* loss of one H atom from adsorbed CH2C(CH)OH to the Ru(0001) surface, leaving CH2C(CH)O* and H*: rev-vdW-DF2 r(O···H) of the scissile bond in the transition structure 1.38 Å, magnitude of the imaginary vibrational wavenumber at the saddle point, slab kept rigid 1257 cm^-1, Q_ads^TS (Bader, net) -0.72 e, zero-point energy correction to the forward activation energy -0.18 eV
* antipolar orthorhombic (Pbca) ZrO2 with La on 12.5% of the cation sites, Ti on 6.25% of the cation sites and compensating vacancies on 3.12% of the O sites, stress-free, one quasi-random Zr26La4Ti2O62 cell: r2SCAN meta-GGA (remark: not checked against measurements; the polar phase is strongly distorted) energy above the polar orthorhombic phase (Pca2_1) -15.3 meV per formula unit
* orthorhombic antipolar Hf0.5Zr0.5O2 (space group No. 61, Pbca) containing yttrium on 12.5% and niobium on 12.5% of its cation sites, no applied stress, one SQS realization with cell contents Hf12Zr12Y4Nb4O64: HSE06 on r2SCAN+rVV10 geometries (remark: not checked against measurements) top of the occupied states relative to that of the polar Pca2_1 phase, anion-aligned -0.06 eV, CBM position referenced to the CBM of the polar Pca21 phase, using anion alignment -0.15 eV
* gaseous MnF4, name: manganese tetrafluoride: ωB97M-V//ωB97X-D3(BJ) spin multiplicity of the ground state 4